DFT results

Task: estimate the r2SCAN result for orthorhombic ordered Sn₀.₅Ge₀.₂₅Si₀.₂₅ (Fmm2) (-1.5% (100) biaxial strain).
Answer: volume 28.8 Å³ per atom

Task: estimate the PBEsol result for monoclinic ordered NbGe₀.₇₅Sn₀.₂₅ (Pm).
Answer: volume 18.7 Å³ per atom

Task: estimate the r2SCAN result for tetragonal ordered Hf₀.₅Zr₀.₅Hg (P4mm).
Answer: volume 21.4 Å³ per atom

Task: estimate the r2SCAN+D3(BJ)-ATM result for monoclinic Al₂Ba₂CdO₆ (C2/m).
Answer: volume 15.6 Å³ per atom

Q: What does r2SCAN give for tetragonal Ca₂Ni₃P₄ (P4̄m2)?
A: The volume is 15.3 Å³ per atom.

Q: What does SCAN+rVV10 give for tetragonal ordered AlAs₀.₅Sb₀.₅ (P4̄m2) (-1.2% (001) biaxial strain)?
A: The volume is 25.5 Å³ per atom.

Q: What does r2SCAN give for rhombohedral BaO₈Sr₂V₂ (R3m)?
A: The volume is 14.8 Å³ per atom.

Task: estimate the OFR2 result for BaCdCuAs2 (I-4m2).
Answer: volume 22.8 Å³ per atom